Compound  System  Method  Remark  Result
amorphous In-Zn oxide (In:Zn = 1:3)  Zn atom (bonded to 4 O; 3.59 Å from the defect) at an O vacancy (charge +2; the missing O was bonded to 2 In and 1 Zn; nearest metals In at 2.3 Å, Zn at 2.3 Å, In at 2.7 Å, Zn at 2.8 Å and Zn at 2.9 Å)  DFT-r2SCAN  not checked against measurements; a learned potential made the glass; without the cell's charged background, about 0.2 eV higher per unit of positive charge; with the core hole its sign may differ  initial-state Zn 1s binding-energy shift (relative to its element's mean in the defect-free film) -0.13 eV; initial-state Zn 1s binding-energy shift (relative to the same atom without the defect) 0.03 eV
amorphous InGaZnO₄ cooled from the melt at 3 K/ps  Zn atom (neighbours O at 1.87, 1.89, 2.13 and 2.18 Å; nearest metal Zn at 2.85 Å; 2.38 Å from the defect) at an O vacancy (charge +2; the missing O was bonded to 1 In, 2 Ga and 1 Zn; nearest metals In at 2.2 Å, Zn at 2.4 Å, Ga at 2.5 Å, Ga at 2.8 Å and In at 3.1 Å)  DFT-r2SCAN  not checked against measurements; a learned potential made the glass; without the cell's charged background, about 0.2 eV higher per unit of positive charge; with the core hole its sign may differ  initial-state Zn 1s binding-energy shift (relative to its element's mean in the defect-free film) 0.73 eV; initial-state Zn 1s binding-energy shift (relative to the same atom without the defect) 0.74 eV
amorphous In-Ga-Zn-O (In:Ga:Zn = 2:1:1)  Zn atom (bonded to 5 O; to 4 O without the defect; 3.55 Å from the defect) at an O vacancy holding one H (charge -1; as H on metal; the missing O was bonded to 2 In and 2 Zn; nearest metals Zn at 1.5 Å, In at 2.1 Å, In at 2.2 Å, Zn at 2.4 Å and In at 3.4 Å)  DFT-r2SCAN  not checked against measurements; a learned potential made the glass; it may ionize in a larger cell; metals trap two of the electrons, and in HSE06 such forms are almost never as stable as charge +1; without the cell's charged background, about 0.2 eV higher per unit of positive charge; with the core hole its sign may differ  initial-state Zn 1s binding-energy shift (relative to its element's mean in the defect-free film) 0.12 eV; initial-state Zn 1s binding-energy shift (relative to the same atom without the defect) 0.25 eV
amorphous ternary oxide containing indium and zinc in a mole ratio of 1 to 1  Zn atom (bonded to 4 O; 3.98 Å from the defect) at an O vacancy (charge 0; the missing O was bonded to 4 In; nearest metals In at 1.7 Å, In at 2.2 Å, In at 2.3 Å, In at 2.6 Å and Zn at 3.1 Å)  DFT-r2SCAN  not checked against measurements; a learned potential made the glass; includes a lasting rearrangement of the glass; with the core hole its sign may differ  initial-state Zn 1s binding-energy shift (relative to its element's mean in the defect-free film) 0.25 eV; initial-state Zn 1s binding-energy shift (relative to the same atom without the defect) -0.09 eV
amorphous In-Ga-Zn-O (In:Ga:Zn = 5:1:6)  Zn atom (bonded to 4 O; to 5 O without the defect; 2.03 Å from the defect) at an O vacancy (charge +2; the missing O was bonded to 1 In, 1 Ga and 2 Zn; nearest metals Zn at 2.0 Å, Ga at 2.1 Å, In at 2.3 Å, Zn at 2.8 Å and Zn at 3.0 Å)  DFT-r2SCAN  not checked against measurements; a learned potential made the glass; without the cell's charged background, about 0.2 eV higher per unit of positive charge; with the core hole its sign may differ  initial-state Zn 1s binding-energy shift (relative to its element's mean in the defect-free film) 0.83 eV; initial-state Zn 1s binding-energy shift (relative to the same atom without the defect) 0.82 eV
amorphous Ga-Zn oxide (Ga:Zn = 1:5)  Zn atom (neighbours O at 1.92, 1.96, 1.97 and 1.99 Å; nearest metal Zn at 2.90 Å), defect-free, quenched sample 1  DFT-r2SCAN  not checked against measurements; a learned potential made the glass  initial-state Zn 1s binding-energy shift (relative to its element's mean in the defect-free film) -0.24 eV
amorphous In-Ga-Zn oxide (In:Ga:Zn = 1:1:4)  Zn atom (bonded to 4 O; to 5 O without the defect; 2.59 Å from the defect) at interstitial H (charge -1; as a hydroxyl; nearest metals Zn at 2.4 Å, Zn at 2.6 Å, Zn at 2.6 Å, Ga at 2.7 Å and In at 2.7 Å)  DFT-r2SCAN  not checked against measurements; a learned potential made the glass; the structure isn't a minimum in HSE06; it may ionize in a larger cell; metals trap two of the electrons, and in HSE06 such forms are almost never as stable as charge +1; without the cell's charged background, about 0.2 eV higher per unit of positive charge; with the core hole its sign may differ  initial-state Zn 1s binding-energy shift (relative to its element's mean in the defect-free film) -0.21 eV; initial-state Zn 1s binding-energy shift (relative to the same atom without the defect) -0.15 eV
amorphous ternary oxide containing indium and zinc in a mole ratio of 1 to 2  Zn atom (bonded to 4 O; 3.97 Å from the defect) at an O vacancy holding two H (charge +2; as one H on metal and a hydroxyl; the missing O was bonded to 2 In and 2 Zn; nearest metals Zn at 1.9 Å, In at 2.0 Å, In at 2.3 Å, Zn at 3.0 Å and Zn at 3.5 Å)  DFT-r2SCAN  not checked against measurements; a learned potential made the glass; without the cell's charged background, about 0.2 eV higher per unit of positive charge; with the core hole its sign may differ  initial-state Zn 1s binding-energy shift (relative to its element's mean in the defect-free film) -0.05 eV; initial-state Zn 1s binding-energy shift (relative to the same atom without the defect) 0.01 eV
amorphous In-Ga-Zn oxide (In:Ga:Zn = 4:2:3)  Zn atom (bonded to 4 O; 3.09 Å from the defect) at an O vacancy holding two H (charge +2; as one H on metal and a hydroxyl; the missing O was bonded to 3 In; nearest metals In at 2.0 Å, In at 2.2 Å, In at 2.2 Å, Ga at 3.0 Å and Zn at 3.1 Å)  DFT-r2SCAN  not checked against measurements; a learned potential made the glass; without the cell's charged background, about 0.2 eV higher per unit of positive charge; with the core hole its sign may differ  initial-state Zn 1s binding-energy shift (relative to its element's mean in the defect-free film) -0.14 eV; initial-state Zn 1s binding-energy shift (relative to the same atom without the defect) 0.05 eV
amorphous In-Ga-Zn oxide (In:Ga:Zn = 1:1:2)  Zn atom (bonded to 4 O; 2.47 Å from the defect) at an O vacancy holding two H (charge +2; as one H on metal and a hydroxyl; the missing O was bonded to 2 In and 2 Zn; nearest metals In at 2.0 Å, Zn at 2.5 Å, In at 2.8 Å, Zn at 3.1 Å and Zn at 3.5 Å)  DFT-r2SCAN  not checked against measurements; a learned potential made the glass; without the cell's charged background, about 0.2 eV higher per unit of positive charge; with the core hole its sign may differ  initial-state Zn 1s binding-energy shift (relative to its element's mean in the defect-free film) 0.21 eV; initial-state Zn 1s binding-energy shift (relative to the same atom without the defect) 0.20 eV
amorphous In-Ga-Zn-O (In:Ga:Zn = 2:1:2)  Zn atom (neighbours O at 2.02, 2.03 and 2.06 Å; H at 1.63 Å; nearest metal Zn at 2.97 Å; 1.63 Å from the defect) at interstitial H (charge -1; as H on metal; nearest metals Zn at 1.6 Å, Ga at 1.8 Å, In at 3.0 Å, Zn at 3.5 Å and In at 3.5 Å)  DFT-r2SCAN  not checked against measurements; a learned potential made the glass; usually not the lowest form at this charge; includes a lasting rearrangement of the glass; without the cell's charged background, about 0.2 eV higher per unit of positive charge; with the core hole its sign may differ  initial-state Zn 1s binding-energy shift (relative to its element's mean in the defect-free film) 0.60 eV; initial-state Zn 1s binding-energy shift (relative to the same atom without the defect) 0.70 eV
amorphous In-Ga-Zn-O (In:Ga:Zn = 1:3:6)  Zn atom (bonded to 4 O; 3.37 Å from the defect) at an O vacancy holding one H (charge -1; as H on metal; the missing O was bonded to 1 In, 1 Ga and 1 Zn; nearest metals Ga at 2.1 Å, Zn at 2.3 Å, Zn at 3.1 Å, In at 3.4 Å and Zn at 3.5 Å)  DFT-r2SCAN  not checked against measurements; a learned potential made the glass; it may ionize in a larger cell; metals trap two of the electrons, and in HSE06 such forms are almost never as stable as charge +1; without the cell's charged background, about 0.2 eV higher per unit of positive charge; with the core hole its sign may differ  initial-state Zn 1s binding-energy shift (relative to its element's mean in the defect-free film) -0.62 eV; initial-state Zn 1s binding-energy shift (relative to the same atom without the defect) 0.11 eV
amorphous In-Ga-Zn-O (In:Ga:Zn = 2:1:3)  Zn atom (bonded to 4 O and 1 H; to 4 O without the defect; 1.65 Å from the defect) at interstitial H (charge -1; as H on metal; nearest metals Zn at 1.6 Å, Zn at 1.7 Å, In at 2.9 Å, In at 3.1 Å and Zn at 3.3 Å)  DFT-r2SCAN  not checked against measurements; a learned potential made the glass; usually not the lowest form at this charge; without the cell's charged background, about 0.2 eV higher per unit of positive charge; with the core hole its sign may differ  initial-state Zn 1s binding-energy shift (relative to its element's mean in the defect-free film) 0.07 eV; initial-state Zn 1s binding-energy shift (relative to the same atom without the defect) -0.05 eV
amorphous In-Ga-Zn oxide (In:Ga:Zn = 2:2:1)  Zn atom (bonded to 4 O; 3.65 Å from the defect) at interstitial H (charge -1; as H on metal; nearest metals Zn at 1.6 Å, In at 2.1 Å, Ga at 2.7 Å, In at 2.8 Å and In at 3.3 Å)  DFT-r2SCAN  not checked against measurements; a learned potential made the glass; usually not the lowest form at this charge; includes a lasting rearrangement of the glass; without the cell's charged background, about 0.2 eV higher per unit of positive charge; with the core hole its sign may differ  initial-state Zn 1s binding-energy shift (relative to its element's mean in the defect-free film) -0.10 eV; initial-state Zn 1s binding-energy shift (relative to the same atom without the defect) 0.19 eV
amorphous In-Ga-Zn-O (In:Ga:Zn = 1:3:2)  Zn atom (bonded to 4 O; 3.84 Å from the defect) at interstitial H (charge -1; as a hydroxyl; nearest metals Ga at 2.4 Å, Zn at 2.6 Å, In at 3.0 Å, Ga at 3.1 Å and Zn at 3.3 Å)  DFT-r2SCAN  not checked against measurements; a learned potential made the glass; metals trap two of the electrons, and in HSE06 such forms are almost never as stable as charge +1; includes a lasting rearrangement of the glass; without the cell's charged background, about 0.2 eV higher per unit of positive charge; with the core hole its sign may differ  initial-state Zn 1s binding-energy shift (relative to its element's mean in the defect-free film) -0.17 eV; initial-state Zn 1s binding-energy shift (relative to the same atom without the defect) 0.16 eV
amorphous In-Ga-Zn-O (In:Ga:Zn = 1:2:1)  Zn atom (bonded to 4 O; 3.81 Å from the defect) at an O vacancy holding one H (charge -1; as H on metal; the missing O was bonded to 1 In, 1 Ga and 1 Zn; nearest metals Ga at 1.7 Å, In at 2.1 Å, Zn at 2.5 Å, Ga at 2.9 Å and Ga at 3.1 Å)  DFT-r2SCAN  not checked against measurements; a learned potential made the glass; it may ionize in a larger cell; metals trap two of the electrons, and in HSE06 such forms are almost never as stable as charge +1; without the cell's charged background, about 0.2 eV higher per unit of positive charge; with the core hole its sign may differ  initial-state Zn 1s binding-energy shift (relative to its element's mean in the defect-free film) -0.02 eV; initial-state Zn 1s binding-energy shift (relative to the same atom without the defect) 0.27 eV
amorphous ternary oxide containing indium and zinc in a mole ratio of 1 to 5  Zn atom (neighbours O at 1.89, 1.95 and 2.01 Å; H at 1.71 Å; nearest metal Zn at 2.75 Å; 1.71 Å from the defect) at an O vacancy holding two H (charge 0; as two H on metals; the missing O was bonded to 1 In and 3 Zn; nearest metals Zn at 2.0 Å, Zn at 2.1 Å, In at 2.4 Å, Zn at 2.6 Å and Zn at 2.6 Å)  DFT-r2SCAN  not checked against measurements; a learned potential made the glass; with the core hole its sign may differ  initial-state Zn 1s binding-energy shift (relative to its element's mean in the defect-free film) 0.52 eV; initial-state Zn 1s binding-energy shift (relative to the same atom without the defect) 0.48 eV
amorphous In-Ga-Zn-O (In:Ga:Zn = 3:1:2)  Zn atom (bonded to 4 O; 3.44 Å from the defect) at an O vacancy holding two H (charge 0; as two H on metals; the missing O was bonded to 1 In, 1 Ga and 2 Zn; nearest metals Zn at 1.9 Å, Ga at 1.9 Å, Zn at 2.2 Å, In at 2.8 Å and Ga at 3.4 Å)  DFT-r2SCAN  not checked against measurements; a learned potential made the glass; with the core hole its sign may differ  initial-state Zn 1s binding-energy shift (relative to its element's mean in the defect-free film) -0.17 eV; initial-state Zn 1s binding-energy shift (relative to the same atom without the defect) -0.22 eV
amorphous In-Ga-Zn-O (In:Ga:Zn = 5:1:3)  Zn atom (bonded to 4 O; 3.78 Å from the defect) at an O vacancy (charge +2; the missing O was bonded to 2 In and 1 Zn; nearest metals Zn at 2.2 Å, In at 2.3 Å, In at 2.7 Å, Zn at 3.2 Å and In at 3.3 Å)  DFT-r2SCAN  not checked against measurements; a learned potential made the glass; without the cell's charged background, about 0.2 eV higher per unit of positive charge; with the core hole its sign may differ  initial-state Zn 1s binding-energy shift (relative to its element's mean in the defect-free film) -0.19 eV; initial-state Zn 1s binding-energy shift (relative to the same atom without the defect) 0.14 eV